Calculated properties

DFT (r2SCAN) run on (N_O + F) near the a-SiO₂/a-InGaZnO₄ interface (model 2), 3.5 Å into the amorphous InGaZnO4 from interface 1 (remark: one site in one model; includes a wider rearrangement of the stack; not checked against measurements) finished: binding energy (positive if bound) relative to a free F atom (charge +1 before and after) = 5.05 eV, binding energy (positive if bound) relative to a free F atom (charge 0 before and after) = 3.75 eV, binding energy (positive if bound) relative to a free F atom (charge -1 before and after) = 2.40 eV, binding energy (positive if bound) relative to a free F atom (Fermi level at the CBM of amorphous InGaZnO4) = 3.29 eV
optB88-vdW on rev-vdW-DF2 geometries run on (0001) plane of low quartz (α-SiO₂) with a silanol number of 9.7 OH/nm² (all geminal), ordered monolayer of the aminosilane C6H17NSi (O-H* + R-SiMe2(NMe2) → O-SiMe2R* + HNMe2, R = ethyl), 1.95 molecules per nm², 2 per cell (remark: not checked against measurements) finished: reaction energy per molecule (from the uncoated surface and the gas, negative if favourable) = -0.96 eV
DFT (LDA) run on TiO₂:Ce (rutile, 3 Ce_Ti in 8 f.u.), one quasi-random cell, stress-free, space group C2 (remark: not checked against measurements) finished: theoretical band gap = 1.80 eV
r2SCAN+rVV10//rev-vdW-DF2 run on bond scission of adsorbed Co(CH₂CHCH₂)(CO)₂ that gives Co(CH₂CHCH₂)(CO)* and CO* on the Si-terminated (111) surface of CoSi₂ (remark: this method puts whole depositions too far uphill) finished: reaction energy (each species adsorbed separately) = -1.20 eV
r2SCAN+rVV10 in VASP run on adsorbed F₂ on the Si₀.₅Ge₀.₅(100)-2×1 surface with singly Cl-terminated dimers (one Cl per dimer atom), coverage 0.82 per nm², intact (remark: not checked against measurements; one random arrangement of the alloy; at best metastable, as a reacted form is lower in r2SCAN+rVV10) finished: adsorption energy (negative if bound) = -0.16 eV
ωB97X-D3(BJ) run on gaseous HfMe⁺, singlet, cation of: methylhafnium finished: Hirshfeld charge on the Hf atom = 1.00 e, Hirshfeld charge on the methyl ligand = 0.00 e
RPBE on rescaled rev-vdW-DF2 geometries run on substitutional H at the Cu site 3.5 Å below the Al-terminated θ-CuAl₂(001) surface, H sits at the side of the vacancy, whose formation is included (remark: the same calculation in rev-vdW-DF2 missed its lab check on pure metals) finished: substitution energy (H taken from gaseous ½ H2, Cu returned to solid Cu) = 1.56 eV
scalar-relativistic MP2 run on isolated neutral H–W atom pair, lowest electronic state found, relative to the separate atoms (remark: not checked against measurements; lacks spin-orbit coupling, which matters here; less sure, as one determinant describes the pair poorly) finished: interaction energy (0.45 Å apart) = 175.6 eV